DFT results

compound	space group	case	functional	remark	result
B1 MgO	-	substitutional Os impurity at the Mg site, most stable geometry for each charge state	HSE06	the supercell may bias an open shell's anisotropy; not checked against measurements	change in formation energy at a hydrostatic volume change of -1.5% (charge +2, Fermi level at the valence band top) 84 meV; change in formation energy at a hydrostatic volume change of +1.5% (charge +2, Fermi level at the valence band top) -79 meV; change in formation energy at -2% biaxial strain in the (001) plane in the most favourable orientation (charge +2, Fermi level at the valence band top) 247 meV; change in formation energy at +2% biaxial strain in the (001) plane in the most favourable orientation (charge +2, Fermi level at the valence band top) -110 meV; change in formation energy at -1% strain under uniaxial stress along [110] in the most favourable orientation (charge +2, Fermi level at the valence band top) 98 meV; change in formation energy at +1% strain under uniaxial stress along [110] in the most favourable orientation (charge +2, Fermi level at the valence band top) 50 meV
diamond cubic Si	Fd3̄m	Re substitutional, most stable geometry for each charge state	HSE06	-	change in formation energy at a hydrostatic volume change of -1.5% (charge 0) 18 meV; change in formation energy at a hydrostatic volume change of +1.5% (charge 0) -17 meV; change in formation energy at -2% biaxial strain in the (001) plane in the most favourable orientation (charge 0) -27 meV; change in formation energy at +2% biaxial strain in the (001) plane in the most favourable orientation (charge 0) -68 meV; change in formation energy at -1% strain under uniaxial stress along [110] in the most favourable orientation (charge 0) -5 meV; change in formation energy at +1% strain under uniaxial stress along [110] in the most favourable orientation (charge 0) -14 meV
rutile SnO₂	-	substitutional Si impurity at the Sn site, most stable geometry for each charge state	HSE06	not checked against measurements	change in formation energy at a hydrostatic volume change of -1.5% (charge 0) -277 meV; change in formation energy at a hydrostatic volume change of +1.5% (charge 0) 261 meV; change in formation energy at -2% biaxial strain in the (001) plane (charge 0) -379 meV; change in formation energy at +2% biaxial strain in the (001) plane (charge 0) 278 meV; change in formation energy at -1% strain under uniaxial stress along [100] (charge 0) -34 meV; change in formation energy at +1% strain under uniaxial stress along [100] (charge 0) 35 meV
wurtzite AlN	P63mc	Ge on Al's site next to interstitial N, in its lowest form at each charge	HSE06	not checked against measurements	change in formation energy at a hydrostatic volume change of -1.5% (charge 0) 212 meV; change in formation energy at a hydrostatic volume change of +1.5% (charge 0) -205 meV; change in formation energy at -2% biaxial strain in the (001) plane (charge 0) 489 meV; change in formation energy at +2% biaxial strain in the (001) plane (charge 0) -529 meV; change in formation energy at -1% strain under uniaxial stress along [100] in the most favourable orientation (charge 0) 5 meV; change in formation energy at +1% strain under uniaxial stress along [100] in the most favourable orientation (charge 0) -142 meV
4H-SiC	-	H-As pair (Hᵢ–As(Si)), most stable geometry for each charge state	HSE06	not checked against measurements	change in formation energy at a hydrostatic volume change of -1.5% (charge 0) 97 meV; change in formation energy at a hydrostatic volume change of +1.5% (charge 0) -94 meV; change in formation energy at -2% biaxial strain in the (001) plane (charge 0) 225 meV; change in formation energy at +2% biaxial strain in the (001) plane (charge 0) -236 meV; change in formation energy at -1% strain under uniaxial stress along [100] in the most favourable orientation (charge 0) 33 meV; change in formation energy at +1% strain under uniaxial stress along [100] in the most favourable orientation (charge 0) -51 meV
α-Al₂O₃	-	substitutional Rh impurity at the Al site, most stable geometry for each charge state	HSE06	the supercell may bias an open shell's anisotropy; not checked against measurements	change in formation energy at a hydrostatic volume change of -1.5% (charge +1, Fermi level at the valence band top) 130 meV; change in formation energy at a hydrostatic volume change of +1.5% (charge +1, Fermi level at the valence band top) -124 meV; change in formation energy at -2% biaxial strain in the (001) plane (charge +1, Fermi level at the valence band top) 324 meV; change in formation energy at +2% biaxial strain in the (001) plane (charge +1, Fermi level at the valence band top) -111 meV; change in formation energy at -1% strain under uniaxial stress along [100] in the most favourable orientation (charge +1, Fermi level at the valence band top) 54 meV; change in formation energy at +1% strain under uniaxial stress along [100] in the most favourable orientation (charge +1, Fermi level at the valence band top) -27 meV
Ga1 In1 O4 Zn1	P2/m	O-Al pair (Oᵢ–Al(Zn)), ordered cation arrangement, most stable geometry at each charge q	HSE06	not checked against measurements	change in formation energy at a hydrostatic volume change of -1.5% (charge +1, Fermi level at the valence band top) 158 meV; change in formation energy at a hydrostatic volume change of +1.5% (charge +1, Fermi level at the valence band top) -154 meV; change in formation energy at -2% biaxial strain in the (001) plane (charge +1, Fermi level at the valence band top) -49 meV; change in formation energy at +2% biaxial strain in the (001) plane (charge +1, Fermi level at the valence band top) 60 meV; change in formation energy at -1% strain under uniaxial stress along [100] (charge +1, Fermi level at the valence band top) -28 meV; change in formation energy at +1% strain under uniaxial stress along [100] (charge +1, Fermi level at the valence band top) 29 meV
β-Si₃N₄	-	substitutional Ti impurity at the Si site, most stable geometry for each charge state	HSE06	the supercell may bias an open shell's anisotropy; not checked against measurements	change in formation energy at a hydrostatic volume change of -1.5% (charge -2, Fermi level at the valence band top) 280 meV; change in formation energy at a hydrostatic volume change of +1.5% (charge -2, Fermi level at the valence band top) -285 meV; change in formation energy at +2% biaxial strain in the (001) plane (charge -2, Fermi level at the valence band top) -496 meV; change in formation energy at -1% strain under uniaxial stress along [100] in the most favourable orientation (charge -2, Fermi level at the valence band top) -8 meV; change in formation energy at +1% strain under uniaxial stress along [100] in the most favourable orientation (charge -2, Fermi level at the valence band top) -166 meV
α-quartz SiO₂	-	H-vacancy pair (Hᵢ–v(O)), most stable geometry for each charge state	HSE06	not checked against measurements	change in formation energy at a hydrostatic volume change of -1.5% (charge +1, Fermi level at the valence band top) -26 meV; change in formation energy at a hydrostatic volume change of +1.5% (charge +1, Fermi level at the valence band top) 33 meV; change in formation energy at -2% biaxial strain in the (001) plane (charge +1, Fermi level at the valence band top) -60 meV; change in formation energy at +2% biaxial strain in the (001) plane (charge +1, Fermi level at the valence band top) 82 meV; change in formation energy at -1% strain under uniaxial stress along [100] in the most favourable orientation (charge +1, Fermi level at the valence band top) -46 meV; change in formation energy at +1% strain under uniaxial stress along [100] in the most favourable orientation (charge +1, Fermi level at the valence band top) 3 meV
wurtzite GaN	-	F-Al pair (Fᵢ–Al(Ga)), most stable geometry for each charge state	HSE06	not checked against measurements	change in formation energy at a hydrostatic volume change of -1.5% (charge +1, Fermi level at the valence band top) 173 meV; change in formation energy at a hydrostatic volume change of +1.5% (charge +1, Fermi level at the valence band top) -169 meV; change in formation energy at -2% biaxial strain in the (001) plane (charge +1, Fermi level at the valence band top) 146 meV; change in formation energy at +2% biaxial strain in the (001) plane (charge +1, Fermi level at the valence band top) -29 meV; change in formation energy at -1% strain under uniaxial stress along [100] in the most favourable orientation (charge +1, Fermi level at the valence band top) 52 meV; change in formation energy at +1% strain under uniaxial stress along [100] in the most favourable orientation (charge +1, Fermi level at the valence band top) 3 meV
fcc Ir	Fm3̄m	Sb substitutional	PBEsol	this method missed its lab check	change in formation energy at a hydrostatic volume change of -1.5% 182 meV; change in formation energy at a hydrostatic volume change of +1.5% -180 meV; change in formation energy at -2% biaxial strain in the (111) plane 333 meV; change in formation energy at +2% biaxial strain in the (111) plane -391 meV; change in formation energy at -1% strain under uniaxial stress along [100] 47 meV; change in formation energy at +1% strain under uniaxial stress along [100] -58 meV
Hf1 O4 Zr1	Pc	vacancy-Si pair (v(O)–Si(Hf)), ordered phase of the alloy, minimum-energy defect configuration at each q	HSE06	not checked against measurements	change in formation energy at a hydrostatic volume change of -1.5% (charge +2, Fermi level at the valence band top) -68 meV; change in formation energy at a hydrostatic volume change of +1.5% (charge +2, Fermi level at the valence band top) 31 meV; change in formation energy at -2% biaxial strain in the (001) plane (charge +2, Fermi level at the valence band top) -220 meV; change in formation energy at +2% biaxial strain in the (001) plane (charge +2, Fermi level at the valence band top) -66 meV; change in formation energy at -1% strain under uniaxial stress along [100] (charge +2, Fermi level at the valence band top) 24 meV; change in formation energy at +1% strain under uniaxial stress along [100] (charge +2, Fermi level at the valence band top) -51 meV
diamond-cubic Ge	-	Co interstitial, most stable geometry for each charge state	HSE06	-	change in formation energy at a hydrostatic volume change of -1.5% (charge +1, Fermi level at the valence band top) 56 meV; change in formation energy at a hydrostatic volume change of +1.5% (charge +1, Fermi level at the valence band top) -52 meV; change in formation energy at -2% biaxial strain in the (001) plane (charge +1, Fermi level at the valence band top) 197 meV; change in formation energy at +2% biaxial strain in the (001) plane (charge +1, Fermi level at the valence band top) 86 meV; change in formation energy at -1% strain under uniaxial stress along [110] (charge +1, Fermi level at the valence band top) 91 meV; change in formation energy at +1% strain under uniaxial stress along [110] (charge +1, Fermi level at the valence band top) 21 meV
C	Fd-3m	Re on C's site, in its lowest form at each charge	HSE06	-	change in formation energy at a hydrostatic volume change of -1.5% (charge 0) 640 meV; change in formation energy at a hydrostatic volume change of +1.5% (charge 0) -623 meV; change in formation energy at -2% biaxial strain in the (001) plane in the most favourable orientation (charge 0) 1385 meV; change in formation energy at +2% biaxial strain in the (001) plane in the most favourable orientation (charge 0) -1533 meV; change in formation energy at -1% strain under uniaxial stress along [110] in the most favourable orientation (charge 0) 336 meV; change in formation energy at +1% strain under uniaxial stress along [110] in the most favourable orientation (charge 0) -381 meV
o-HfO₂	Pca2₁	O vacancy defect, most stable geometry for each charge state	HSE06	the supercell may bias an open shell's anisotropy; not checked against measurements	change in formation energy at a hydrostatic volume change of -1.5% (charge +1, Fermi level at the valence band top) -23 meV; change in formation energy at a hydrostatic volume change of +1.5% (charge +1, Fermi level at the valence band top) 13 meV; change in formation energy at -2% biaxial strain in the (001) plane (charge +1, Fermi level at the valence band top) -85 meV; change in formation energy at -1% strain under uniaxial stress along [100] (charge +1, Fermi level at the valence band top) 1 meV; change in formation energy at +1% strain under uniaxial stress along [100] (charge +1, Fermi level at the valence band top) -4 meV
cubic CaF₂	-	vacancy-O pair (v(Ca)–O(F)), most stable geometry for each charge state	HSE06	the supercell may bias an open shell's anisotropy; not checked against measurements	change in formation energy at a hydrostatic volume change of -1.5% (charge -2, Fermi level at the valence band top) 156 meV; change in formation energy at a hydrostatic volume change of +1.5% (charge -2, Fermi level at the valence band top) -163 meV; change in formation energy at -2% biaxial strain in the (001) plane in the most favourable orientation (charge -2, Fermi level at the valence band top) 151 meV; change in formation energy at +2% biaxial strain in the (001) plane in the most favourable orientation (charge -2, Fermi level at the valence band top) -585 meV; change in formation energy at -1% strain under uniaxial stress along [110] in the most favourable orientation (charge -2, Fermi level at the valence band top) 22 meV; change in formation energy at +1% strain under uniaxial stress along [110] in the most favourable orientation (charge -2, Fermi level at the valence band top) -74 meV
cubic Y₂O₃	-	O-H pair (Oᵢ–Hᵢ), most stable geometry for each charge state	HSE06	not checked against measurements	change in formation energy at a hydrostatic volume change of -1.5% (charge -1, Fermi level at the valence band top) 136 meV; change in formation energy at a hydrostatic volume change of +1.5% (charge -1, Fermi level at the valence band top) -131 meV; change in formation energy at -2% biaxial strain in the (001) plane in the most favourable orientation (charge -1, Fermi level at the valence band top) 101 meV; change in formation energy at +2% biaxial strain in the (001) plane in the most favourable orientation (charge -1, Fermi level at the valence band top) -319 meV; change in formation energy at -1% strain under uniaxial stress along [110] in the most favourable orientation (charge -1, Fermi level at the valence band top) 4 meV; change in formation energy at +1% strain under uniaxial stress along [110] in the most favourable orientation (charge -1, Fermi level at the valence band top) -116 meV
face-centered cubic Au	-	Ru substitutional	PBEsol	this method missed its lab check	change in formation energy at a hydrostatic volume change of -1.5% -58 meV; change in formation energy at a hydrostatic volume change of +1.5% 55 meV; change in formation energy at -2% biaxial strain in the (111) plane -70 meV; change in formation energy at +2% biaxial strain in the (111) plane 40 meV; change in formation energy at -1% strain under uniaxial stress along [100] -3 meV; change in formation energy at +1% strain under uniaxial stress along [100] 0 meV
cubic InP	F4̄3m	H-vacancy pair (Hᵢ–v(In)), most stable geometry for each charge state	HSE06	-	change in formation energy at a hydrostatic volume change of -1.5% (charge -2, Fermi level at the valence band top) -96 meV; change in formation energy at a hydrostatic volume change of +1.5% (charge -2, Fermi level at the valence band top) 74 meV; change in formation energy at -2% biaxial strain in the (001) plane in the most favourable orientation (charge -2, Fermi level at the valence band top) -293 meV; change in formation energy at +2% biaxial strain in the (001) plane in the most favourable orientation (charge -2, Fermi level at the valence band top) -185 meV; change in formation energy at -1% strain under uniaxial stress along [110] in the most favourable orientation (charge -2, Fermi level at the valence band top) -140 meV; change in formation energy at +1% strain under uniaxial stress along [110] in the most favourable orientation (charge -2, Fermi level at the valence band top) -49 meV
zinc-blende SiGe	F-43m	B on Ge's site next to a vacancy of Si, an ordered alloy, in its lowest form at each charge	HSE06	not checked against measurements	change in formation energy at a hydrostatic volume change of -1.5% (charge +1, Fermi level at the valence band top) -163 meV; change in formation energy at a hydrostatic volume change of +1.5% (charge +1, Fermi level at the valence band top) 136 meV; change in formation energy at +2% biaxial strain in the (001) plane in the most favourable orientation (charge +1, Fermi level at the valence band top) 338 meV; change in formation energy at -1% strain under uniaxial stress along [110] in the most favourable orientation (charge +1, Fermi level at the valence band top) -69 meV; change in formation energy at +1% strain under uniaxial stress along [110] in the most favourable orientation (charge +1, Fermi level at the valence band top) 44 meV
cubic GaAs	-	H interstitial, most stable geometry for each charge state	HSE06	-	change in formation energy at a hydrostatic volume change of -1.5% (charge +1, Fermi level at the valence band top) 90 meV; change in formation energy at a hydrostatic volume change of +1.5% (charge +1, Fermi level at the valence band top) -86 meV; change in formation energy at -2% biaxial strain in the (001) plane in the most favourable orientation (charge +1, Fermi level at the valence band top) 205 meV; change in formation energy at +2% biaxial strain in the (001) plane in the most favourable orientation (charge +1, Fermi level at the valence band top) -4 meV; change in formation energy at -1% strain under uniaxial stress along [110] in the most favourable orientation (charge +1, Fermi level at the valence band top) 79 meV; change in formation energy at +1% strain under uniaxial stress along [110] in the most favourable orientation (charge +1, Fermi level at the valence band top) -15 meV
monoclinic ZrO₂	P2₁/c	O-Ge pair (Oᵢ–Ge(Zr)), most stable geometry for each charge state	HSE06	the supercell may bias an open shell's anisotropy; not checked against measurements	change in formation energy at a hydrostatic volume change of -1.5% (charge +1, Fermi level at the valence band top) 31 meV; change in formation energy at a hydrostatic volume change of +1.5% (charge +1, Fermi level at the valence band top) -74 meV; change in formation energy at -2% biaxial strain in the (001) plane (charge +1, Fermi level at the valence band top) -203 meV; change in formation energy at +2% biaxial strain in the (001) plane (charge +1, Fermi level at the valence band top) 23 meV; change in formation energy at -1% strain under uniaxial stress along [100] (charge +1, Fermi level at the valence band top) -59 meV; change in formation energy at +1% strain under uniaxial stress along [100] (charge +1, Fermi level at the valence band top) 53 meV
α-Ti	P63/mmc	Be on Ti's site	PBEsol	this method missed its lab check	change in formation energy at a hydrostatic volume change of -1.5% -93 meV; change in formation energy at a hydrostatic volume change of +1.5% 88 meV; change in formation energy at -2% biaxial strain in the (001) plane -150 meV; change in formation energy at +2% biaxial strain in the (001) plane 97 meV; change in formation energy at -1% strain under uniaxial stress along [100] -17 meV; change in formation energy at +1% strain under uniaxial stress along [100] 20 meV
B20 CoSi	P213	P on Si's site	PBEsol	a doubtful electronic state; not checked against measurements	change in formation energy at a hydrostatic volume change of -1.5% -19 meV; change in formation energy at a hydrostatic volume change of +1.5% 18 meV; change in formation energy at -2% biaxial strain in the (001) plane -42 meV; change in formation energy at +2% biaxial strain in the (001) plane 17 meV; change in formation energy at -1% strain under uniaxial stress along [100] -7 meV; change in formation energy at +1% strain under uniaxial stress along [100] 4 meV
Ni	Fm3̄m	W substitutional	RPBE	this method missed its lab check	change in formation energy at a hydrostatic volume change of -1.5% 77 meV; change in formation energy at a hydrostatic volume change of +1.5% -71 meV; change in formation energy at -2% biaxial strain in the (111) plane 156 meV; change in formation energy at +2% biaxial strain in the (111) plane -124 meV; change in formation energy at -1% strain under uniaxial stress along [100] 14 meV; change in formation energy at +1% strain under uniaxial stress along [100] -14 meV
hexagonal La₂O₃	P3̄m1	substitutional Ti impurity at the La site, most stable geometry for each charge state	HSE06	the supercell may bias an open shell's anisotropy; not checked against measurements	change in formation energy at a hydrostatic volume change of -1.5% (charge 0) -44 meV; change in formation energy at a hydrostatic volume change of +1.5% (charge 0) 25 meV; change in formation energy at -2% biaxial strain in the (001) plane (charge 0) -322 meV; change in formation energy at +2% biaxial strain in the (001) plane (charge 0) 224 meV; change in formation energy at -1% strain under uniaxial stress along [100] in the most favourable orientation (charge 0) -31 meV; change in formation energy at +1% strain under uniaxial stress along [100] in the most favourable orientation (charge 0) 12 meV
Cu	Fm3̄m	Zr substitutional	PBEsol	this method missed its lab check	change in formation energy at a hydrostatic volume change of -1.5% 180 meV; change in formation energy at a hydrostatic volume change of +1.5% -172 meV; change in formation energy at -2% biaxial strain in the (111) plane 300 meV; change in formation energy at +2% biaxial strain in the (111) plane -299 meV; change in formation energy at -1% strain under uniaxial stress along [100] 17 meV; change in formation energy at +1% strain under uniaxial stress along [100] -24 meV
NiSi2	Fm-3m	Ge on Ni's site	PBEsol	not checked against measurements	change in formation energy at a hydrostatic volume change of -1.5% 224 meV; change in formation energy at a hydrostatic volume change of +1.5% -219 meV; change in formation energy at -2% biaxial strain in the (001) plane 307 meV; change in formation energy at +2% biaxial strain in the (001) plane -19 meV; change in formation energy at -1% strain under uniaxial stress along [100] 42 meV; change in formation energy at +1% strain under uniaxial stress along [100] -8 meV
anatase TiO₂	I4₁/amd	substitutional Sn impurity at the Ti site, most stable geometry for each charge state	HSE06	not checked against measurements	change in formation energy at a hydrostatic volume change of -1.5% (charge 0) 141 meV; change in formation energy at a hydrostatic volume change of +1.5% (charge 0) -137 meV; change in formation energy at -2% biaxial strain in the (001) plane (charge 0) 126 meV; change in formation energy at +2% biaxial strain in the (001) plane (charge 0) -103 meV; change in formation energy at -1% strain under uniaxial stress along [100] in the most favourable orientation (charge 0) 26 meV; change in formation energy at +1% strain under uniaxial stress along [100] in the most favourable orientation (charge 0) -19 meV
α-quartz GeO₂	-	Ge vacancy defect, most stable geometry for each charge state	HSE06	depends on the cell's size; not checked against measurements	change in formation energy at a hydrostatic volume change of -1.5% (charge -2, Fermi level at the valence band top) -119 meV; change in formation energy at a hydrostatic volume change of +1.5% (charge -2, Fermi level at the valence band top) 114 meV; change in formation energy at -2% biaxial strain in the (001) plane (charge -2, Fermi level at the valence band top) -383 meV; change in formation energy at +2% biaxial strain in the (001) plane (charge -2, Fermi level at the valence band top) 305 meV; change in formation energy at -1% strain under uniaxial stress along [100] in the most favourable orientation (charge -2, Fermi level at the valence band top) -171 meV; change in formation energy at +1% strain under uniaxial stress along [100] in the most favourable orientation (charge -2, Fermi level at the valence band top) -80 meV
α-Co	-	Nb substitutional	RPBE	this method missed its lab check	change in formation energy at a hydrostatic volume change of -1.5% 111 meV; change in formation energy at a hydrostatic volume change of +1.5% -107 meV; change in formation energy at -2% biaxial strain in the (001) plane 224 meV; change in formation energy at +2% biaxial strain in the (001) plane -211 meV; change in formation energy at -1% strain under uniaxial stress along [100] 31 meV; change in formation energy at +1% strain under uniaxial stress along [100] -30 meV
zinc-blende GaP	F-43m	vacancy of Ga, in its lowest form at each charge	HSE06	not checked against measurements	change in formation energy at a hydrostatic volume change of -1.5% (charge -1, Fermi level at the valence band top) -80 meV; change in formation energy at a hydrostatic volume change of +1.5% (charge -1, Fermi level at the valence band top) 55 meV; change in formation energy at +2% biaxial strain in the (001) plane in the most favourable orientation (charge -1, Fermi level at the valence band top) -141 meV; change in formation energy at -1% strain under uniaxial stress along [110] in the most favourable orientation (charge -1, Fermi level at the valence band top) -102 meV; change in formation energy at +1% strain under uniaxial stress along [110] in the most favourable orientation (charge -1, Fermi level at the valence band top) -53 meV